Mg2FeO4 in Fddd, no. 70 by HSE → DOS within ~0.4 eV of EF 0.125 states/eV per atom, spin polarisation near the Fermi level 99.96 %, maximum spin magnetic moment on a single atom 3.491 μ_B
Ga2SSe2 in Cm, no. 8, neutral Vac_S defect, 30-atom cell by HSE → calculated HOMO-LUMO energy gap ΔEHL 0.693 eV
Zr8In2C3N3 in P-3m1, neutral N vacancy (site 2 of 2), 48-atom cell by r²SCAN → mean radial displacement of the defect's first coordination shell (positive outward) 0.084 Å, largest displacement of a host atom 0.089 Å
Ba4Pd3 in I-43d, no. 220 by r²SCAN+rVV10 → DOS within ~0.4 eV of EF 0.556 states/eV per atom